| compound | symmetry | case | theory | remark | defect formation energy [eV] |
|---|---|---|---|---|---|
| Ti4RhCo | P4/mmm | neutral Rh vacancy (VRh), 24-atom supercell, elemental reference states | DFT-LDA | doubtful: it includes the strain energy of another functional's geometry | 2.98 |
| ZrPd14In | P4/mmm | neutral Pd vacancy (site 1 of 5), 32-atom cell, from the pure elements | MS-PBEl | doubtful: it includes the strain energy of another functional's geometry | 1.57 |
| ordered Ba0.75Ca0.25Te | Cmmm | neutral interstitial O (O_i), 32-atom supercell, elemental reference states | r2SCAN meta-GGA | - | -1.33 |
| RuNiAl12 | Amm2 | neutral Al vacancy (VAl) (next to 9 Al, 1 Ni and 1 Ru), 28-atom supercell, elemental reference states | r2SCAN meta-GGA | doubtful: a label or description may not fit the structure that was computed | -0.10 |
| SrCrF4 | I4/mcm | neutral F vacancy (VF), 24-atom supercell, elemental reference states | DFT (PBEsol) | - | 5.68 |
| NbMoS2Se2 | Imm2 | neutral Se vacancy (VSe) (next to 3 Mo), 24-atom supercell, elemental reference states | rVV10 | - | 2.91 |
| Mg2RhAl4Ge2 | C2/m | neutral Ge vacancy, 36-atom cell, from the pure elements | PET-OMAD-S (machine-learned potential) | - | 1.54 |
| Sc5Si2As | Fmmm | neutral As vacancy (VAs), 32-atom supercell, elemental reference states | r2SCAN meta-GGA | - | 4.72 |
| TaMo2CN2 | P-6m2 | neutral Mo vacancy (VMo), 24-atom supercell, elemental reference states | DFT (PBEsol) | - | 3.71 |
| Mg3LaRh8 | Cm | neutral antisite Mg on the Rh sublattice (MgRh) (site 4 of 4), 36-atom supercell, elemental reference states | PET-MAD-S 1.6 (machine-learned potential) | - | -0.16 |
| ordered AlP0.125As0.625Sb0.25 | Cm | neutral Al vacancy (VAl) (site 5 of 8), 32-atom supercell, elemental reference states | PET-OMat-S (machine-learned potential) | - | 2.56 |
| HfZrCS | P-3m1 | neutral C vacancy (VC) (next to 6 Hf), 32-atom supercell, elemental reference states | DFT (PBEsol) | - | 3.27 |
| LaY2Ga6 | P-31m | neutral antisite La on the Y sublattice (LaY), 27-atom supercell, elemental reference states | DFT-LDA | doubtful: it includes the strain energy of another functional's geometry | -0.17 |
| Li6PO5Br | F-43m | neutral O interstitial (O_i), 52-atom supercell, elemental reference states | HSE06 hybrid DFT | doubtful: it includes the strain energy of another functional's geometry | 4.59 |
| ordered BiSbSe1.5Te1.5 | C2/m | neutral antisite Te on the Bi sublattice (TeBi), 30-atom supercell, elemental reference states | optB88-vdW | doubtful: it includes the strain energy of another functional's geometry | 1.46 |
| filled skutterudite BaOs4Sb12 | - | neutral interstitial Xe (Xe_i), 34-atom supercell, elemental reference states | HSE06 hybrid DFT | doubtful: it includes the strain energy of another functional's geometry | 7.41 |